First-principles data

Task: estimate the PET-MAD-S 1.6 (machine-learned potential) result for RaSrSTe (R3m) (+3% uniaxial strain along [0001]).
Answer: energy relative to the unstrained structure 3.106 meV/atom and uniaxial normal stress (compression negative) 0.989 GPa

Q: What does r²SCAN give for zinc-blende silicon carbide (+1% equibiaxial strain in (111), other strain components zero)?
A: The energy relative to the unstrained structure is 3.885 meV/atom and the ⟨σ<sub>∥</sub>⟩ (tension positive) is 6.012 GPa.

Task: estimate the optB88-vdW result for GaAlNP (P3m1) (-2.25% [11-20] uniaxial strain).
Answer: energy relative to the unstrained structure 3.855 meV/atom and uniaxial normal stress (compression negative) -3.565 GPa

Q: What does GGA-PBEsol give for β-cristobalite silica (I-42d) (under +2.4% shear between [110] and [001])?
A: The energy relative to the unstrained structure is 0.617 meV/atom and the shear stress τ is 0.554 GPa.